monoclinic Ti$_2$NbC (C2/m, monoclinic), (110) surface plane, slab thickness = 10.3 Å | DFT-HSE06 | workfunction 3.17 eV
tetragonal Ti$_4$MoIr$_5$ (P4/mmm, tetragonal), (110) surface plane, slab thickness = 8.1 Å | r2SCAN+SOC | workfunction 4.42 eV
Sc4GaAlN2 (P-6m2), (11-20) surface, 4.8 Å film | DFT (LDA) | workfunction 3.31 eV
TiIrPt (P63/mmc), (10-10) surface, 11.3 Å film | DFT-PBEsol | workfunction 3.89 eV
monoclinic TaW$_5$ (C2/m, monoclinic), (100) surface plane, slab thickness = 14.3 Å | BEEF-vdW | workfunction 4.42 eV
KGeVCl6 (P312), (11-20) surface, 9.8 Å film | DFT (LDA) | workfunction 5.35 eV
tetragonal TiVGe (P4/nmm, tetragonal), (001) surface plane, slab thickness = 14.0 Å | DFT-r2SCAN | workfunction 3.35 eV
Y2SiSe (R-3m), (11-20) surface, 12.1 Å film | DFT (LDA) | workfunction 3.53 eV
tetragonal MoPtNi$_2$ (I4/mmm, tetragonal), (100) surface plane, slab thickness = 7.5 Å | DFT-HSE06 | workfunction 4.95 eV
Mg4La2PtCu (Amm2), (010) surface, 6.5 Å film | DFT-PBEsol | workfunction 3.23 eV
Mg5Rh6Cu (Immm), (001) surface, 6.5 Å film | DFT-PBEsol | workfunction 4.45 eV
monoclinic Au$_5$Zn$_2$Ga$_2$ (C2/m, monoclinic), (110) surface plane, slab thickness = 7.8 Å | HSEsol | workfunction 4.80 eV
monoclinic FeCr$_2$Se$_4$ (C2/m, monoclinic), (010) surface plane, slab thickness = 3.6 Å | DFT-PBEsol | workfunction 4.73 eV
hexagonal UCuGa (P6$_3$/mmc, hexagonal), (10$\bar{1}$0) surface plane, slab thickness = 4.0 Å | PBEsol+SOC | workfunction 4.63 eV
TiTa$_2$W$_8$, thin film exposing the (001) face, ≈14-Å-thick layer with the outermost W substituted by Mo, indices in the ordered crystal's lattice basis | DFT-HSE06 | workfunction 3.77 eV
hexagonal LuPdAl (P$\bar{6}$2m, hexagonal), (10$\bar{1}$0) surface plane, slab thickness = 12.4 Å | DFT-HSE06 | workfunction 3.29 eV
cubic IrRhZnSi (F$\bar{4}$3m, cubic), (110) surface plane, slab thickness = 8.4 Å | r2SCAN+D3(BJ)+SOC | workfunction 5.06 eV
Mg2Pt (I4/mcm), (101) surface, 18.9 Å film | rMS-RPBEl | workfunction 3.78 eV
tetragonal WMo$_4$Si$_3$ (I4/mcm, tetragonal), (101) surface plane, slab thickness = 6.6 Å | MVS | workfunction 4.40 eV
VPd$_2$, thin film exposing the (100) face, roughly 12 Å in thickness, outermost Pd sites occupied by Ni | DFT-PBEsol | workfunction 4.52 eV
cubic Hf$_2$FeCu (Fm$\bar{3}$m, cubic), (110) surface plane, slab thickness = 4.5 Å | r2SCAN+rVV10 | workfunction 4.03 eV
HfAu$_2$Zn, thin film exposing the (110) face, roughly 9 Å in thickness, outermost Hf sites occupied by Zr | DFT-r2SCAN | workfunction 4.48 eV
orthorhombic V$_3$AsN (Cmcm, orthorhombic), (110) surface plane, slab thickness = 5.9 Å | DFT-r2SCAN | workfunction 3.86 eV
cubic HfCoNiIn (F$\bar{4}$3m, cubic), (110) surface plane, slab thickness = 4.4 Å | DFT-HSE06 (remark: doubtful) | workfunction 4.22 eV